Computed values

Within hybrid DFT (HSE06), Ca3PdAg2 in P4/mmm is found to have a lowest optical phonon frequency at Γ (imaginary shown as negative) of 56.43 1/cm. Within DFT (PBEsol), monoclinic AgBaIBr$_{2}$ in C2/m is found to have an isotropic aggregate V$_{P}$ of 2.614 km/s, a v$_{t}$ (polycrystal) of 1.283 km/s and a θ$_{D}$ from elastic constants of 131.4 K. tetragonal ordered Sc$_{0.2}$Al$_{0.8}$N in I4/m was studied in DFT (r2SCAN), where its direction-averaged hole mass m$_{h}$ (harmonic mean) equals 0.510 mₑ. tetragonal intermetallic ScPt$_{6}$Al in P4/mmm was studied in DFT (PBEsol), where its atomic volume equals 15 Å3/atom. trigonal Pb$_{2}$CGe in P3m1 was studied in DFT (r2SCAN), where its lowest optical phonon frequency at Γ (imaginary shown as negative) equals 20.20 1/cm. BeCdGeS4 in No. 82 was studied in DFT (PBEsol), where its incompressibility equals 50 GPa. orthorhombic intermetallic In$_{2}$CuAu in Amm2 was studied in DFT (PBEsol), where its lowest optical phonon frequency at Γ (imaginary shown as negative) equals 49.65 1/cm. Within MACE-MPA-0 (machine-learned potential), hexagonal barium silver tin arsenide (Ba$_{2}$Ag$_{2}$SnAs) in P$\bar{6}$m2 is found to have an elastic modulus C$_{44}$ of 20.71 GPa, an isotropic Poisson ratio (VRH) of 0.263, an isotropic aggregate V$_{P}$ of 3.063 km/s, a v$_{t}$ (polycrystal) of 1.738 km/s and a θ$_{D}$ from elastic constants of 183.3 K. trigonal hafnium carbide (Hf$_{2}$C) in P$\bar{3}$m1 (at the lattice parameters of Ta$_{2}$C) was studied in DFT (PBEsol), where its lowest optical phonon frequency at Γ (imaginary shown as negative) equals 156.3 1/cm. Within DFT (r2SCAN), Mn3Ga in Fm-3m is found to have an atomic volume of 15 Å3/atom. Within r2SCAN+SOC, tetragonal cobalt hafnium silicide (Co$_{2}$HfSi$_{2}$) in I4/mmm ((100)-plane biaxial strain: +1.5%) is found to have an atomic volume of 13 Å3/atom. Within mBEEF, rhombohedral strontium nickel silicide (SrNiSi$_{2}$) in R3m is found to have a calculated bandgap of 0.0 eV. zinc-blende GaAs in F-43m (+3.6% uniaxial strain along [111]) was studied in SG4, where its strain energy per atom equals 11.13 meV atom⁻¹ and its uniaxial stress (+ tensile, − compressive) equals 4.476 GPa. monoclinic ordered Cd$_{0.75}$Hg$_{0.25}$S$_{0.25}$Te$_{0.75}$ in Pm (at 3 gigapascals) was studied in hybrid DFT (HSE06), where its cell length a equals 7.255 Å, its lattice constant b equals 4.422 Å, its unit cell dimension c equals 7.674 Å, its crystal density equals 6.426 g/cm^3, its average distance from each atom to its closest neighbor equals 2.647 Å and its minimum first-shell distance around S equals 2.527 Å. Within DFT (PBEsol), rhombohedral calcium lanthanum niobium oxide (Ca$_{2}$LaNbO$_{6}$) in R3 (at 8 gigapascals) is found to have an atomic volume of 13 Å3/atom. Within DFT-LDA, monoclinic Te$_{4}$Sb$_{3}$AsCl$_{4}$ in Cm ((001)-plane biaxial strain: -3%) is found to have a strain energy per atom of 8.452 meV atom⁻¹ and an average in-plane stress (tensile positive) of -1.603 GPa. rhombohedral Al$_{4}$BNAs$_{4}$ in R3m was studied in r2SCAN+SOC, where its atomic volume equals 18 Å3/atom. rhombohedral ordered ScSi$_{1.5}$Ge$_{0.5}$ in R$\bar{3}$m was studied in r2SCAN+SOC, where its DOS near E$_{F}$ (about ±0.2 eV) equals 0.741 states/eV per atom. Within r2SCAN+rVV10, Cs2TiBr5I in I4mm (+0.5% biaxial strain in the (110) plane) is found to have an atomic volume of 35 Å3/atom. orthorhombic tungsten niobium carbide (W$_{4}$NbC$_{5}$) in Amm2 was studied in DFT (PBEsol), where its lowest optical phonon frequency at Γ (imaginary shown as negative) equals 156.0 1/cm, its electron-phonon interaction constant lambda equals 0.265 and its electron MFP at 300 K equals 11.19 nm. monoclinic Nb$_{3}$TaSbN$_{3}$ in Cm was studied in OFR2 (remark: doubtful: it includes the strain energy of another functional's geometry), where its enthalpy of formation equals -0.7 eV/atom. Within DFT (r2SCAN), orthorhombic intermetallic MnPtNi$_{4}$ in Cmmm (uniaxial strain ε = -1.5% along [100]) (remark: without LO-TO splitting) is found to have a highest Γ-point phonon frequency of 270 1/cm. Cd4S3Se in R3m was studied in DFT (PBEsol), where its enthalpy of formation equals -0.6 eV/atom. rhombohedral InBPSb in R3m (-1.5% strain along [0001], no Poisson relaxation) was studied in DFT (PBEsol), where its strain energy per atom equals 3.075 meV atom⁻¹ and its uniaxial stress (+ tensile, − compressive) equals -2.879 GPa.